Computed values

## TaS₂ in P6̄m2
r²SCAN+rVV10, for the best-conducting or the mean polarisation results
lowest plasmon energy for the most conductive or the average polarisation: 0.85 eV

## MgGa₂GeN₄ in I4̄2m
HSE06 with spin-orbit coupling where it matters, at 300 K results
electron density-of-states effective mass (HSE06): 0.22 m_0

## SnC₂O₄(111̄) in C2/c
r²SCAN+rVV10 results
valence band maximum below the vacuum level: 6.22 eV

## AgCuAl₂Te₄ in I4̄
r2SCAN meta-GGA results
crystal density: 5.26 g/cc
decomposition energy (negative if stable): 7 meV atom⁻¹
atomisation energy per atom: 3.30 eV per atom

## TaCoSi in Pnma
Meep, on r²SCAN results
polarization extinction ratio (PER) of the wire grid at 365 nm: 31.3 dB
wire-grid transmittance T at λ = 365 nm: 65 %

## CuCdAlTe3 in C2221
HSEsol results
net magnetization: 0.00 μ_B/atom

## Zr₂Pd₃P₃ in Pnma
r2SCAN meta-GGA results
formation energy: -0.99 eV per atom

## Mg₂CdSe₃ in Cmc2₁
HSE06 hybrid DFT results
calculated VBM–CBM gap: 2.98 eV

## alpha-GeS
r²SCAN+rVV10 results
a-axis lattice thermal conductivity at room temperature (r2SCAN, phonon BTE): 1.90 W/(m·K)
κL along b at room temperature (r2SCAN, phonon BTE): 11.04 W/(m·K)
phonon thermal conductivity along the c axis at room temperature from r2SCAN Boltzmann transport calculations: 4.25 W/(m·K)
MFP below which phonons contribute 50% of κ_lat at room temperature (r²SCAN, BTE): 24.4 nm
directionally averaged lattice thermal conductivity κl at room temperature for a monoisotopic composition (Peierls–Boltzmann equation, r2SCAN): 6.04 W/(m·K)
r2SCAN BTE 4ph share of heat-carrying phonon scattering at room temperature: 8.4 %
measured: thermal conductivity 2 W/(m K) (single crystal, 298 K, approximate)

## Zn₂NI in Pnma
r²SCAN+rVV10 results
calculated VBM–CBM gap: 2.33 eV

## Ag3MgF6 in P21/c
r2SCAN meta-GGA results
remark: the magnetic order is undecided
net magnetization: 0.10 μ_B/atom

## Zn₂GeSiP₄ in I4̄, temperature: 300
Boltzmann equation in PET-MAD, on a structure that the potential relaxed and DFT didn't results
fractional contribution of the wave-like channel to κph at room temperature from the BTE using a machine-learning potential (MLP): 0.37 %
4ph share of the total scattering rate of heat-carrying phonons at room temperature (phonon BTE with an ML potential): 6.4 %
phonon mean-free-path at a normalised accumulated thermal conductivity of 0.5 at room temperature (Peierls–Boltzmann equation, ML interatomic potential): 524.4 nm
a-axis lattice thermal conductivity at room temperature (BTE, machine-learned potential): 28.65 W/(m·K)
κL along b at room temperature (BTE, MLIP): 28.65 W/(m·K)
lattice thermal conductivity along [001] at room temperature obtained by solving the BTE with MLIP force constants: 28.13 W/(m·K)